DFT results

compound, space group, system, method, remark, result
(112̄0) Ge₂SeSnTe₂ surface, P3m1, 4.2-Å-thick slab, PW91, -, ionization potential (IP) 4.84 eV
MgN₂Ta, P4/mmm, -, r²SCAN, -, average volume per atom 10.2 Å^3/atom
AlAs₂In₂Sb, Imm2, -, PBEsol, -, cell length a 4.293 Å; b-axis lattice constant 4.319 Å; unit cell dimension c 18.28 Å; calculated density 5.176 g/cm3; nearest-neighbor distance averaged over all atoms 2.595 Å; average nearest-neighbor distance around Al (CN = 4) 2.579 Å
LaCoSi, P4/nmm, "neutral Co-on-Si antisite, 24-atom cell", r²SCAN, "doubtful: a missing or small moment may come from starting with too little spin, or none", DOS near E_F (about ±0.4 eV) 0.703 states/eV per atom
Cd₂STe, P4̄m2, "substitutional phosphorus on the tellurium site, sublattice concentration 1/8", PET-MAD-S 1.6 (machine-learned potential), -, substitution energy E_sub 1.18 eV
(112̄0) PbSeSnTe surface, R3m, 4.5-Å-thick slab, PBE, -, nearest-neighbor distance averaged over all atoms 2.850 Å; slab thickness d between the centres of the outermost atoms 2.282 Å; min. internuclear distance 2.767 Å
Al₂CuRu, P4/mmm, -, PBEsol, -, cell length a 3.040 Å; unit cell dimension c 5.657 Å; calculated density 6.944 g/cm3; nearest-neighbor distance averaged over all atoms 2.562 Å; min. internuclear distance 2.550 Å
O₅Ti₄, I4/m, -, LDA, doubtful: it includes the strain energy of another functional's geometry, E_f -3.12 eV/atom